Simulation summary

| Compound | Space group | Case | Functional | Metastable transition level above valence band (0/-1) [eV] | Metastable transition level below conduction band (0/-1) [eV] |
|---|---|---|---|---|---|
| monoclinic HfO2 | P2_1/c, monoclinic | N-on-O substitution adjacent to an interstitial Li atom | HSE06 hybrid DFT | 5.65 | 0.04 |